Computed values

Si (silicon), nearest-neighbor Pt_{Si}–O_{i} pair, charge -1, spin 1/2, about Cs symmetry, nucleus: Si with 1 Pt at 2.29 Å and 3 Si at 2.32 to 2.40 Å, 2.29 Å from the atom with the most spin by r2SCAN on HSE06 geometries (remark: sensitive to the k-mesh) => net spin on the atom (in its Voronoi cell) 0.021 electrons
4H-silicon carbide, nearest-neighbor N_{C}–V_{Si} pair, 4H polytype, charge -2, spin 1/2, on the hexagonal site of C and the quasi-cubic site of Si, about C1 symmetry, nucleus: Si with 4 C at 1.84 to 1.90 Å, 1.84 Å from the atom with the most spin by PBEsol on HSE06 geometries => net spin on the atom (in its Voronoi cell) 0.018 electrons
beta-silicon nitride in P6_3/m, nearest-neighbor V_{Si}–O_{i} pair, charge +3, spin 1/2, about C1 symmetry, nucleus: Si with 4 N at 1.72 to 1.83 Å, 2.74 Å from the atom with the most spin by PBEsol on HSE06 geometries => net spin on the atom (in its Voronoi cell) 0.012 electrons
monoclinic HfO2 in P21/c, N on O's site next to Si on Hf's site, charge +2, spin 1/2, on the O site with 3 Hf at a mean 2.08 Å, about C1 symmetry, nucleus: Si with 4 O at 1.71 to 1.78 Å and 1 N at 1.82 Å, part of the defect, 1.82 Å from the atom with the most spin by r2SCAN on HSE06 geometries => net spin on the atom (in its Voronoi cell) -0.004 electrons
α-quartz silica in P3_221, nearest-neighbor V_{O}–V_{Si} pair, charge -1, spin 1/2, about C1 symmetry, nucleus: Si with 4 O at 1.60 to 1.62 Å, 6.52 Å from the atom with the most spin by HSE06 => net spin on the atom (in its Voronoi cell) 0.001 electrons, net p spin on the atom (in its PAW sphere) 0.001 electrons
sinoite (disilicon dinitride oxide), nearest-neighbor N_{O}–H_{i} pair, charge +1, spin 1/2, about Cs symmetry, nucleus: Si with 4 N at 1.70 to 1.78 Å, 1.78 Å from the atom with the most spin, mean of 2 alike by PBEsol on HSE06 geometries => net spin on the atom (in its Voronoi cell) -0.007 electrons